Computed values

GGA-PBE run on ZrTi3Si4 [Pm] (remark: doubtful: it includes the strain energy of another functional's geometry) finished: ΔEf = -0.79 eV atom⁻¹